AsRu2SbV2 (Pm), antimony-121 Mössbauer spectra
functional: DFT-r2SCAN
average Mössbauer isomer shift (IS) referenced to InSb: 2.81 mm/s